Computed values

Task: estimate the GW (G₀W₀@PBE) result for SnS2 (I-42d).
Answer: computed band gap 2.64 eV
Measurements on SnS2 (P-3m1) find a band gap of 2.2 eV (n-type).

Q: What does HSE06@PBE give for Ge2SeTe (P2_1/m)?
A: The computed band gap is 0.51 eV.